The reaction N-Ti(NMe2)3* + NH3 + NH3 → N-Ti(NH2)(NMe2)2* + HNMe2 + NH3 (co-reactant's ligand exchange; following N-H* + Ti(NMe2)4 → N-Ti(NMe2)3* + HNMe2; the grafted Ti is bonded to one NH of the surface) on β-phase Si3N4(0001) at coverages of 6.0 NH2 nm⁻² and 6.0 NH nm⁻² (1.50 nm² supercell) was studied in r2SCAN+rVV10, where its new Ti-N bond length in the product equals 1.92 Å.